{"formula": "rutile SnO2", "sg": "P42/mnm", "case": "Cr on Sn's site, neutral, 2 unpaired electrons", "xc": "DFT-PBEsol", "Cr–O distance to the 2 nearest O neighbors [angstrom]": 1.93, "Cr–O distance (3rd to 6th nearest O atoms) [angstrom]": 1.95}